* Mg$_8$N$_4$H$_3$F (R$\bar{3}$m): optB88-vdW (remark: doubtful) hole conductivity effective mass (directional harmonic mean) 0.919 m_e